Simulation summary

Crystal & System & Functional & Remark & Binding energy (positive if bound) relative to interstitial H 0.4 Å into the monolayer WS2 (Fermi level at the VBM of monolayer WS2) [eV] & Binding energy (positive if bound) relative to interstitial H 0.4 Å into the monolayer WS2 (Fermi level at mid-gap of monolayer WS2) [eV] & Binding energy (positive if bound) relative to interstitial H 0.4 Å into the monolayer WS2 (Fermi level at the CBM of monolayer WS2) [eV] \\
\hline
V_S–H pair near the amorphous HfO2/1L WS2 heterointerface & 1.5 Å from interface 1, on the WS2 monolayer side & HSE06+D3(BJ) & one site in one model; the passivant doesn't stay bonded at the defect; its depth differs with its charge; not checked against measurements & 0.12 & 0.12 & 0.44 \\